Calculated properties

| Formula | Case | Functional | Remark | Result |
|---|---|---|---|---|
| rocksalt-structured MgO | biaxially strained (001) film, ε = +2%, space group I4/mmm, pseudo-cubic frame with a ≤ b | LDA | not checked against measurements | lattice constant a 4.245 Å; lattice constant b 4.245 Å; lattice constant c 4.116 Å; volume per formula unit 18.54 Å³ |
| layered hexagonal Al0.75Sc0.25N alloyed with Ga (16.7% of the cation sublattice), flat layers imposed | zero stress, one Al28Sc12Ga8N48 special quasirandom structure (SQS) | r2SCAN | - | lattice constant a 3.403 Å; lattice constant c 4.325 Å |